Compound, System, Theory, Remark, Result
clean β-Mo₂N(001), "ordered monolayer of the carboxylic acid C5H10O2 (R-COOH → RCOO* + ½ H2, R = butyl)", optB88-vdW on rev-vdW-DF2 geometries, "not checked against measurements; r2SCAN+rVV10's magnetism here may be an artefact; the uncoated surface has a lower, rebuilt form; a small difference, which magnifies errors", "incremental reaction energy per added molecule (3.69 → 5.54 nm⁻², negative if exothermic) -2.9 eV"
pristine Ru(101̄0), "ordered monolayer of the amine C6H7N (R-NH2 → RNH2*, R = phenyl)", r2SCAN+rVV10 on rev-vdW-DF2 geometries, "not checked against measurements; a small difference, which magnifies errors; at one density or more, a ring has leant over, and binds through its carbons", "incremental reaction energy per added molecule (3.49 → 4.36 nm⁻², negative if exothermic) 0.0 eV"
pristine Co(0001), "ordered monolayer of the alkyne C8H6 (R-C≡CH → RCC* + ½ H2, R = phenyl)", optB88-vdW on rev-vdW-DF2 geometries, "not checked against measurements; a small difference, which magnifies errors", "incremental reaction energy per added molecule (3.17 → 3.81 nm⁻², negative if exothermic) -2.3 eV; incremental reaction energy per added molecule (3.81 → 4.76 nm⁻², negative if exothermic) -2.3 eV"
uncovered (110) surface of SnO₂ with the rutile structure, "ordered monolayer of the carboxylic acid C12H24O3 (R-COOH → RCOO* + H*, R = 11-hydroxyundecyl, H* on a surface anion)", rev-vdW-DF2, "not checked against measurements; sensitive to the slab's thickness; a small difference, which magnifies errors", "incremental reaction energy per added molecule (2.33 → 3.11 nm⁻², negative if exothermic) -2.8 eV"
pristine Cu(111), "ordered monolayer of the phosphonic acid C12H27O3P (R-PO(OH)2 → RPO3* + H2, R = dodecyl)", rev-vdW-DF2, "not checked against measurements; a small difference, which magnifies errors; at one density or more, the molecules pull a cation off the surface, and may etch it", "incremental reaction energy per added molecule (4.55 → 5.21 nm⁻², negative if exothermic) 0.0 eV"
bare ZrN(100), "ordered monolayer of the phosphonic acid C4H11O3P (R-PO(OH)2 → RPO3H* + ½ H2, R = butyl)", rev-vdW-DF2, "not checked against measurements; a small difference, which magnifies errors", "incremental reaction energy per added molecule (3.18 → 3.82 nm⁻², negative if exothermic) -3.9 eV; incremental reaction energy per added molecule (3.82 → 4.77 nm⁻², negative if exothermic) -4.2 eV"
clean TiN(100) surface, "ordered monolayer of the thiol C12H23F3S (R-SH → RS* + ½ H2, R = 12,12,12-trifluorododecyl)", r2SCAN+rVV10 on rev-vdW-DF2 geometries, "not checked against measurements; a small difference, which magnifies errors", "incremental reaction energy per added molecule (3.20 → 3.74 nm⁻², negative if exothermic) -2.5 eV; incremental reaction energy per added molecule (3.74 → 4.48 nm⁻², negative if exothermic) -2.4 eV"
pristine Ag(111), "ordered monolayer of the phosphonic acid C6H7O3P (R-PO(OH)2 → RPO3* + H2, R = phenyl)", r2SCAN+rVV10 on rev-vdW-DF2 geometries, "not checked against measurements; a small difference, which magnifies errors", "incremental reaction energy per added molecule (3.47 → 3.97 nm⁻², negative if exothermic) 0.9 eV; incremental reaction energy per added molecule (3.97 → 4.63 nm⁻², negative if exothermic) -0.1 eV"